Within LDA, IrPd3 (P-6m2) (at 2 GPa) is found to have a change in volume of -0.740 %. Within MS2, ferroselite (iron diselenide) is found to have a computed smallest direct gap of 1.371 eV. Within r²SCAN, Ni2AlAs (Pmn21) (ε_biax = +0.8% in the (001) plane) is found to have a density of states within about 0.2 eV of the Fermi level of 0.294 states/eV per atom. CaZrSi2 (Amm2) was studied in r²SCAN, where its density of states at the Fermi level equals 0.432 states/eV per atom and its mean Fermi velocity equals 4.463 10⁵ m/s. VSi5C6 (P-4m2) (at 7.5 GPa) was studied in PBEsol, where its change in volume equals -3.182 %. Within TPSS, Ru5Ir (P-6m2) (remark: doubtful: it includes the strain energy of another functional's geometry) is found to have a formation energy of -0.01 eV per atom. InGa2BN4 (Cm) (at 20 GPa) was studied in PBEsol, where its hole mass (harmonic mean over directions) equals 0.540 m_e. InAlSb2 (R3m) (ε_biax = -0.75% in the (0001) plane) was studied in SCAN, where its electron effective mass equals 0.04 electron masses. Within r²SCAN, CaLaRu2O6 (Fm-3m) is found to have a magnetic moment of 0.31 μB per atom. Nb3WO8 (Cmmm) was studied in optB88-vdW, where its computed band gap equals 0.00 eV. 1T-tin diselenide (uniaxially strained by +1.5% along [1-100], zero transverse strain) was studied in MACE-MPA-0+D3(BJ) (machine-learned potential), where its lowest optical phonon at the zone centre (negative if imaginary) equals 115.2 cm⁻¹. germanium carbide (R-3m) (at 1.5 GPa) was studied in GLLB-SC, where its computed band gap equals 1.82 eV.